Calculated properties

formula, case, theory, remark, result
thermal ALD cycle Rh(CH₂CHCH₂)(CO)₂ / purge / HCHO / purge for Rh on Rh(111), "doses: 10 Pa for 2 s then 100 Pa for 10 s, with 5 s purges", a mean-field microkinetic model on r²SCAN+rVV10//rev-vdW-DF2 (worse than guessing on published processes), "this model missed its lab check; the model has no sink for the precursor's carbon, so any that stays limits growth; the slab's lower magnetic state isn't used; unlimited, CVD-like growth from an endless supply of gas, with solid C favoured", net number of Rh atoms deposited per unit area per cycle at 300 °C 9.4 atoms/nm²; net number of Rh atoms deposited per unit area per cycle at 400 °C 220 atoms/nm²
"thermal ALD of RhSi on Si-terminated MnP-type RhSi(011) (axes b < a < c) from [RhCl(CO)2]2, then SiH4, then H2", "doses: 10 Pa for 2 s then 100 Pa for 10 s then 100 Pa for 10 s, with 5 s purges", a mean-field microkinetic model on rev-vdW-DF2 (worse than guessing on published processes), "this model missed its lab check; growth from the precursor alone may be false; the model has no sink for the precursor's carbon, so any that stays limits growth; some by-products' volatility is assumed; saturation is unsure, as dense layers rebuild the surface; no growth of RhSi, with solid SiC favoured; that may be false, as this functional puts deposition too far uphill", net number of Rh atoms deposited per unit area per cycle at 100 °C 0.00 atoms/nm²; net number of Si atoms deposited per unit area per cycle at 100 °C 0.00 atoms/nm²